Computed values

| crystal | space group | case | theory | density of states within about 0.4 eV of the Fermi level [states/eV per atom] |
|---|---|---|---|---|
| Ir | C2/m | neutral N interstitial, 27-atom cell | optB88-vdW | 1.008 |